Computed values

| compound | theory | remark | defect segregation energy with respect to bulk Al$_3$Sc (negative = bound) [eV] |
|---|---|---|---|
| diffusion of the pair of substitutional Zn and a vacancy on Al sites along the Σ5 (210)[001] symmetric tilt grain boundary in L12 Al3Sc | RPBE | not checked against measurements | -0.99 |